Calculated properties

Formula	System	Method	Remark	C_Q(¹⁷O) [MHz]
InGaZnO₄ in a low-density amorphous state at 4.75 g/cm³	O atom (bonded to 3 In and 1 Zn; 2.79 Å from the defect) at interstitial H (charge -1; as H on metal; nearest metals Ga at 1.7 Å, In at 2.0 Å, In at 2.4 Å, In at 3.2 Å and Ga at 3.4 Å)	HSE06 on r2SCAN geometries	such values missed their lab check; a learned potential made the glass; usually not the lowest form at this charge	1.42